{"formula": "AuAlTe2", "sg": "Ibam", "case": "silicon at the aluminum position", "xc": "r²SCAN+rVV10 with HSE06 band edges", "transition level ε(+/0) measured from the VBM [eV]": 1.18, "transition level ε(+/0) measured down from the CBM [eV]": 0.23}
{"formula": "zinc monoxide", "case": "gallium at the zinc position adjacent to a zinc vacancy defect", "xc": "PBE0", "transition level ε(+/0) measured from the VBM [eV]": 0.79, "transition level ε(0/-) measured from the VBM [eV]": 1.16}
{"formula": "β-Si3N4", "sg": "P63/m", "case": "C on Si's site next to Mg on Si's site", "xc": "PBE0", "transition level ε(0/-) measured from the VBM [eV]": 2.42, "transition level ε(-/2-) measured from the VBM [eV]": 2.58}
{"formula": "bismuth triselenide", "sg": "C2/m", "case": "native selenium interstitial", "xc": "r²SCAN+rVV10 with HSE06 band edges", "remark": "further charges may be stable", "transition level ε(0/2-) measured from the VBM [eV]": 0.62, "transition level ε(0/2-) measured down from the CBM [eV]": 0.22}
{"formula": "HgPbP14", "sg": "Pnma", "case": "hydrogen interstitial", "xc": "HSE", "transition level ε(+/-) measured from the VBM [eV]": 1.45, "transition level ε(+/-) measured down from the CBM [eV]": 0.59}
{"formula": "Cu2SiTe3", "sg": "Cc", "case": "native copper interstitial", "xc": "r²SCAN+rVV10 with HSE06 band edges", "remark": "further charges may be stable", "transition level ε(+/-) measured from the VBM [eV]": 0.74, "transition level ε(+/-) measured down from the CBM [eV]": 0.13}
{"formula": "indium monoantimonide", "case": "tin at the indium position", "xc": "HSE", "remark": "further charges may be stable", "transition level ε(+/0) measured from the VBM [eV]": 0.36, "transition level ε(+/0) measured down from the CBM [eV]": 0.00}
{"formula": "triclinic ruthenium tetraphosphide", "case": "carbon at the phosphorus position, 2i site at (0.27, 0.43, 0.45)", "xc": "HSE", "remark": "further charges may be stable", "transition level ε(+/-) measured from the VBM [eV]": 0.73, "transition level ε(+/-) measured down from the CBM [eV]": 1.19}